Computed values

RPBE on rescaled r2SCAN geometries gives a freestanding 1.1-nm-thick (111)-oriented thin film of rhodium metal (Rh) (Fm3̄m) (5 layers of atoms, upper face decorated with ordered nitrogen adatoms (8 nm⁻²), J ∥ [101̄], T = 300 K) (remark: not checked against measurements; functionals differ widely on its moments) a width-normalised ballistic conductance for a chemical potential shift of -0.2 eV of 21.0 G₀/nm, a width-normalised ballistic conductance for a chemical potential shift of -0.1 eV of 23.1 G₀/nm, a width-normalised ballistic conductance for a chemical potential shift of +0.1 eV of 20.7 G₀/nm and a width-normalised ballistic conductance for a chemical potential shift of +0.2 eV of 20.2 G₀/nm.